{"formula": "Cu(100) (clean surface)", "case": "ordered monolayer of the phosphonic acid C4H11O3P (R-PO(OH)2 → RPO3H* + ½ H2, R = butyl), Γ = 3.94 molecules nm⁻², 1/cell", "xc": "r²SCAN+rVV10 on rev-vdW-DF2 geometries", "remark": "not checked against measurements", "reaction energy per molecule (from the uncoated surface and the gas, negative if favourable) [eV]": -2.19, "work function of the uncoated surface [eV]": 4.66}